* V_O near the a-Al2O3/1L-WSe2 interface, site in the amorphous Al2O3 film, 2.1 Å off interface 2, CN = 3 (Al): HSE06+D3(BJ) (remark: one site in one model; a metastable level; not converged with the cell's size; a lower structure may be missing; this method missed its lab check) ε(+2/+1) − E_VBM (monolayer WSe2) 0.64 eV, ε(+2/+1) below the CBM of monolayer WSe2 1.11 eV, Fermi level above the amorphous Al2O3 VBM at which charge states +2 and +1 have equal formation energy 2.88 eV, thermodynamic transition level (+2/+1), energy below the conduction band minimum of amorphous Al2O3 2.56 eV